Crystal & Method & DD-r2SCANH minimum direct gap minus fundamental gap [eV] \\
\hline
ilmenite-type silver antimonate & DD-r²SCANH with spin-orbit coupling & 0.02 \\